Computed values

FePd₃ (P6₃/mmc), chromium substitutional on iron, site fraction 1/6 by HSE → density of states within about 0.4 eV of the Fermi level 0.498 states/eV per atom, spin polarisation near the Fermi level -32.34 %, net spin moment of the cell 26 μB, largest spin moment on one atom 3.846 μB
Hf₂PdSi₂(100) surface (Immm), film 5.7 angstroms in thickness by r2SCAN+SOC → work function 4.1 eV
YMnGe(100) surface (P4/nmm), film 11.8 angstroms in thickness by HSE → theoretical band gap 0.0 eV
BaCoRhGe₂(100) surface (I4̄m2), film 6.1 angstroms in thickness by GGA-PBEsol → density of states within about 0.2 eV of the Fermi level 0.587 states/eV per atom
CaPd₂Sn, slab model of the (001) surface, thickness t ≈ 11 Å (ordered-cell indices), Cd substitution at the outermost Ca sites by HSE → work function 4.3 eV
MgScRhZn (F4̄3m) by GGA-PBEsol → density of states within about 0.2 eV of the Fermi level 0.590 states/eV per atom, mean Fermi velocity 5.844 10⁵ m/s, shear modulus (Hill average) 37.31 GPa, Young's modulus (Hill average) 99.98 GPa, elastic constant C11 131.4 GPa, elastic constant C12 90.46 GPa
ordered Sn₀.₂Ge₀.₈S₀.₂Se₀.₈(112̄0) surface (R3m), film 7.9 angstroms in thickness by HSE → mean distance to the nearest neighbour 2.537 Å, distance between the film's outermost nuclei 6.320 Å, shortest distance between two atoms 2.496 Å
HgZn₂S₃, slab model of the (112̄0) surface, film thickness ~8 Å, plane indexed on the ordered lattice by PBEsol+D3(BJ) → ionization energy 5.9 eV